We ran RPA+rSE@PBEsol//r2SCAN+rVV10 on adsorbed Mo(CO)6 on alpha-cristobalite SiO2(101), 4.9 single SiOH/nm² (coverage 0.61 per nm², intact) (remark: not checked against measurements) and found that its adsorption energy E_ads (negative = exothermic) is -0.51 eV.
We ran rev-vdW-DF2 on the reaction Ru(PhEt)* + O* → Ru* + cyclo[C(CH2CH3)CH(O)CHCHCHCH]* on Ru(10-15) (PhEt: ethylbenzene) (remark: this method puts whole depositions too far uphill) and found that its ΔrE for separately adsorbed species is 1.69 eV.
When the etch step (*Si)2(*SiH)Si(OCH3) + H2O(g) → (*Si)2Si(OCH3)(OH) + *SiH2 (H2O breaking the Si-Si dimer bond) on H-terminated Si(100)-(2×1) (one H per dimer atom) (1.18 nm² cell) is calculated with transition-state theory on RPBE//r2SCAN+rVV10 (remark: r2SCAN+rVV10 missed its lab check on barriers), the log10(r/s⁻¹) for barrier crossing per vacant site from the gas at 1 Torr and 25 °C is -24.4, the log10(r/s⁻¹) for barrier crossing per vacant site from the gas at 1 Torr and 250 °C is -12.9 and the log10(r/s⁻¹) for barrier crossing per vacant site from the gas at 1 Torr and 600 °C is -6.6.
We ran rev-vdW-DF2 on the reaction Ti(CH3)2(Cp)* → Ti(CH3)2* + (Cp)* on Si-terminated C49-TiSi2(021) (axes a < c < b) and found that its stretched Ti-C bond length in the TS geometry (bond breaking) is 3.14 Å, its magnitude of the TS imaginary frequency with the slab atoms held fixed is 45 cm-1, its net Bader charge on the adsorbate in the activated complex is -0.31 e and its ZPE correction to Ea,fwd is -0.08 eV.
We ran rev-vdW-DF2//r2SCAN+rVV10 on the etch step (*N)2SiF2 + HF(g) + H2O(g) → (*N)SiF3 + *NH + H2O(g) (HF breaking the Si-N back bond, with H2O as the proton's relay; once the site has reacted with 1 HF) on amorphous Si3N4 with 4.3 F and 4.3 NH per nm² (at the Si that starts bonded to F at 1.58, F at 1.58, N at 1.72 and N at 1.74 Å, whose 1.72 Å bond breaks, 1.16 nm² cell) (remark: not checked against measurements; its edge-sharing tetrahedra may be unusually reactive; one patch of a glass that a learned potential made; one site of one small amorphous model; the surface is metastable, as it has a lower form) and found that its E(separated products) − E(separated reactants) is -0.90 eV and its E(adsorbed products) − E(separated reactants) is -1.36 eV.
We ran r2SCAN+rVV10 on the etch step *HfF2 + *O + HF(g) + HF(g) → *HfF2-F + *O-H + HF(g) (HF splitting its H-F bond over HfF2 and O, with a second HF as the proton's relay) on fluorinated monoclinic HfO2(001), with 7.6 bridging F per nm² (1.06 nm² cell) (remark: the surface is metastable, as it has a lower form) and found that its ZPE correction to the coadsorption energy of the two reactant molecules before reaction is 0.17 eV and its ZPVE correction to ΔE_rxn (separated products relative to separated reactants) is 0.10 eV.
We ran optB88-vdW//rev-vdW-DF2 on the reaction TaF* + H* → Ta* + HF* on Si-terminated TaSi2(10-12) (remark: the same calculation in rev-vdW-DF2 missed its lab check; only an estimate, as no saddle converged; the top lies below the separated reactants or products) and found that its ETS − EIS, with the reactants adsorbed separately as the initial state is 2.60 eV.
When an O vacancy holding one H (charge 0; as H on metal; the missing O was bonded to 1 In, 1 Ga and 1 Zn; nearest metals In at 1.8 Å, Zn at 2.0 Å, Ga at 2.3 Å, In at 3.7 Å and Zn at 4.1 Å) in amorphous InGaZnO4 of low density (4.75 g/cm³) is calculated with HSE06 on r2SCAN geometries (remark: not checked against measurements; a learned potential made the glass; this form is never the stable one in HSE06), the root-mean-square width of the entire electron spin resonance spectrum arising from indium, gallium and hydrogen hyperfine interactions is 483.0 mT, the root-mean-square width of the entire electron spin resonance spectrum arising from indium, gallium and hydrogen hyperfine interactions (neglecting the nucleus that broadens it most) is 24.4 mT and the participation ratio (PR) of the spin density as a fraction of a roughly 170-atom cell is 0.036.
We ran r2SCAN with HSE06 band edges + a polaron self-interaction correction on a cerium-on-germanium substitution in rutile GeO2 [P42/mnm] (best-case growth conditions for incorporation, μ_Ce = -8.97 eV and μ_Ge = -3.25 eV with the elemental standard states as zero) (remark: not checked against measurements) and found that its ΔEf(q = +1) with the Fermi energy at the VBM is 3.35 eV.
When N2O adsorbed on Rh(111) is calculated with r2SCAN+rVV10//rev-vdW-DF2 (remark: the same calculation in rev-vdW-DF2 missed its lab check on binding energies; the slab's lower magnetic state isn't used), the harmonic free energy of adsorption at 10 Pa and 200 °C is 0.38 eV, the harmonic free energy of adsorption at 10 Pa and 300 °C is 0.62 eV and the harmonic free energy of adsorption at 10 Pa and 400 °C is 0.86 eV.
When the gas-phase reaction MoOF4 + Si(OH)(OSiH3)3 → Mo(OSi(OSiH3)3)(OH)F4 (second reactant: a molecular model of a lone silanol; surface modeled: silica) is calculated with r2SCAN-D4//ωB97X-D3(BJ) (ωB97X-V for some structures) (remark: not checked against measurements), the enthalpy of the singlet transition state relative to the separated reactants at 298 K is 57.2 kJ mol⁻¹.
We ran DFT-PBEsol on the (1 1 10)[1-10] symmetric tilt grain boundary in C11b MoSi2 (remark: not checked against measurements) and found that its work of separation, W_sep is 3.36 J/m2.
We ran ωB97X-D3(BJ) on gaseous GeMe2Cl2⁺ (doublet, cation of: dichlorodimethylgermane) and found that its minimum center–ligand bond length r(Ge–C) is 1.921 Å, its longest centre–ligand distance r_max(Ge–C) is 2.274 Å, its Ge–Cl distance (center to ligand) is 2.080 Å, its C-Ge-C bond angle is 103 degrees, its θ_min(C–Ge–Cl) is 98 degrees and its maximum C–Ge–Cl valence angle is 119 degrees.
When antipolar orthorhombic (Pbca) Hf0.5Zr0.5O2 with Mg on 3.12% of the cation sites and compensating vacancies on 1.56% of the O sites (clamped to the polar phase's (001) plane at 0% biaxial strain, in its own lowest orientation, one quasi-random Zr16Hf15MgO63 cell) is calculated with r2SCAN+rVV10 (remark: not checked against measurements), the energy relative to the polar o-phase (Pca2_1) film is -12.0 meV per formula unit.
We ran r2SCAN-D4//ωB97X-D3(BJ) on the electron-impact fragmentation of SiF2(NCO) gas into the cation SiF(NCO)⁺ and the atomic anion F⁻ (remark: not checked against measurements) and found that its thermodynamic threshold energy at 0 K is 11.15 eV.
When the decomposition of adsorbed MoO(H2O)N to adsorbed MoON and H2O over the Mo/N-terminated (001) surface of β-Mo2N is calculated with harmonic transition-state theory on optB88-vdW//rev-vdW-DF2 (remark: the same calculation in rev-vdW-DF2 missed its lab check on barriers), the 200 °C forward rate constant, log10(k/s⁻¹) is 7.2, the 300 °C forward rate constant, log10(k/s⁻¹) is 8.2, the 400 °C forward rate constant, log10(k/s⁻¹) is 8.9 and the log10 kb (s⁻¹ per site, unit coverages) at 300 °C is 9.8.
When an O atom (bonded to 1 In and 2 Zn; 3.74 Å from the defect) at an O vacancy holding two H (charge +2; as one H on metal and a hydroxyl; the missing O was bonded to 1 In and 3 Zn; nearest metals Zn at 1.9 Å, Zn at 2.0 Å, Zn at 2.4 Å, In at 2.6 Å and Ga at 3.1 Å) in amorphous In-Ga-Zn-O (In:Ga:Zn = 1:1:4) is calculated with HSE06 on r2SCAN geometries (remark: such values missed their lab check; a learned potential made the glass), the NQCC C_Q for ¹⁷O is 5.61 MHz.
When CH3N(C)CH(O)CHN(C)CH3 on Co(0001) is calculated with rev-vdW-DF2, the shortest adsorbate-to-substrate C–Co bond distance is 1.82 Å, the shortest adsorbate-to-substrate N–Co bond distance is 2.12 Å, the shortest adsorbate-to-substrate O–Co bond distance is 1.89 Å, the longest C-N bond length in the adsorbate is 1.50 Å, the intra-adsorbate C–C bond length is 1.53 Å and the internal C-O bond length of the adsorbate is 1.38 Å.
When MoF6 on the 0.5 ML threefold-O (2×1) precovered Mo(110) surface (coverage 0.89 per nm², reacted: split into MoF4 (on Mo and O) and 2 × F (on Mo), 2 Mo-F bonds opened) is calculated with vdW-DF2 (remark: not checked against measurements; other products may be lower), the reaction energy for chemisorption from the gas, with reaction at the surface (negative = exothermic) is -2.19 eV.
We ran rev-vdW-DF2 on atomic H coadsorbed with 7.8 preadsorbed CH3 per nm² on Ir(111) (1.03 nm² cell) and found that its adsorbate net charge from Bader charge analysis is -0.07 e, its work function change upon adsorption, ΔΦ is 0.02 eV and its highest harmonic wavenumber of the adsorbate is 2210 cm-1.
When lone hafnium adatom on suspended monolayer 1H-WS2 with one oxygen dopant replacing an S atom of the upper face is calculated with rev-vdW-DF2 on r2SCAN+rVV10 geometries (remark: the same calculation in r2SCAN+rVV10 missed its lab check; a lower state that displaces an atom of the sheet isn't counted), the binding energy at the most stable site, relative to the free atom (positive = bound) is 3.66 eV and the most favourable site energy, adatom on the perfect sheet taken as zero is -1.64 eV.